At the r²SCAN+U level, tetragonal Ba2CuScO4 (space group P4/mmm) shows a shear modulus of 37 GPa and a Young's modulus of 100 GPa.
According to r²SCAN+D4, trigonal LiZr3Te6 (space group P-3m1) has a shear modulus of 22 GPa and a Young's modulus of 52 GPa.
According to DFT-r2SCAN, tetragonal SrCuGe3 (space group I4mm) has a shear modulus of 36 GPa and a Young's modulus of 93 GPa.
At the r²SCAN+U level, K2MoF5 (space group C2/c) shows a shear modulus of 14 GPa and a Young's modulus of 38 GPa.
At the DFT-r2SCAN level, α-Cr2O3 shows a shear modulus of 118 GPa and a Young's modulus of 304 GPa. In the lab, it shows a shear modulus of 123.2 GPa (eskolaite, single crystal, 298 K, isotropic average) and a Young's modulus of 276 GPa (possibly elevated).
According to DFT-r2SCAN, NiRh2InB (space group P4/mmm) has a shear modulus of 89 GPa and a Young's modulus of 234 GPa.
According to DFT-r2SCAN, triclinic Zn8Ti7TcN16 (space group P1) has a shear modulus of 54 GPa and a Young's modulus of 145 GPa.
According to DFT-r2SCAN, pyrite-type ZnSe2 (space group Pa-3) has a shear modulus of 30 GPa and a Young's modulus of 79 GPa.
At the DFT-r2SCAN level, MgV2O4 (space group I41/amd) shows a shear modulus of 67 GPa and a Young's modulus of 178 GPa.
At the DFT-r2SCAN level, YCu5Si3 (space group Cmcm) shows a shear modulus of 45 GPa and a Young's modulus of 120 GPa.
According to r²SCAN+rVV10, monoclinic ZnScGaO4 (space group C2/m) has a shear modulus of 67 GPa and a Young's modulus of 178 GPa.
According to DFT-r2SCAN, Ba8Nb7WO28 (space group P1) has a shear modulus of 14 GPa and a Young's modulus of 39 GPa.
At the DFT-r2SCAN level, tetragonal CaAg4Al2 (space group I4/mmm) shows a shear modulus of 30 GPa and a Young's modulus of 81 GPa.
According to DFT-r2SCAN, Sc2GaC (space group P63/mmc) has a shear modulus of 55 GPa and a Young's modulus of 138 GPa.
According to DFT-r2SCAN, orthorhombic HoZr3Ir2 (space group Pmc21) has a shear modulus of 34 GPa and a Young's modulus of 94 GPa.
At the DFT-r2SCAN level, Co6Zn2CN (space group P4/mmm) shows a shear modulus of 102 GPa and a Young's modulus of 265 GPa.